We ran DFT-r2SCAN on a complex of a B vacancy and interstitial H in cubic BAs [F-43m] (defect charge 0, point group C3v) and found that its bond length H-As (at the defect, 64-site cell, one k-point) is 1.508 Å and its net spin moment is 2 μB.